Simulation summary

The etch step (*O)3Si(NH2) + HF(g) + H2O(g) → (*O)2SiF(NH2) + *OH + H2O(g) (HF breaking the Si-O back bond, with H2O as the proton's relay) on NH2-terminated α-cristobalite SiO2(101) at 4.9 NH2 nm⁻² (1.63 nm² cell) was studied in rev-vdW-DF2//r2SCAN+rVV10 (remark: not checked against measurements; a better way to the gas may need less; the surface is metastable, as it has a lower form), where its desorption energy of the gaseous product equals 0.61 eV.